Computed values

BrF3 adsorbed on α-cristobalite SiO2(101) with 4.9 single silanols per nm², coverage 0.61 per nm², intact by r²SCAN+rVV10 => deformation energy of the surface 0.29 eV, deformation energy of the adsorbate 0.13 eV, interaction energy of the deformed adsorbate and surface -1.32 eV, nonlocal dispersion term of the adsorption energy -0.19 eV, zero-point energy change on adsorption 0.02 eV, highest harmonic wavenumber of the adsorbate 636 cm-1